Computed values

According to DD-RSH-CAM, SnSeS4 in P2/m has a calculated bandgap of 1.61 eV.